Computed values

Crystal & Symmetry & Case & Theory & Remark & Result & experiment \\
\hline
I$_2$OTh & R3m, rhombohedral & two-dimensional structure, 1L & TASK & - & ionisation energy 6.18 eV & - \\
Mg2Ir3Zn6 & C2/m & - & MS1 & - & near-Fermi-level density of states (DOS, window half-width ≈ 0.4 eV) 0.390 states/eV per atom & - \\
GeTe$_3$Ti & R-3, rhombohedral & - & rVV10 & doubtful & spin polarization near E$_F$ 38.47 % & - \\
PbSe & P6$_3$/mmc, hexagonal & - & HSE12+SOC & - & theoretical lowest direct band-gap energy E$_{dir}$ 0.303 eV & PbSe (rocksalt, Fm-3m): smallest direct gap = 0.29 eV (300 K, direct) \\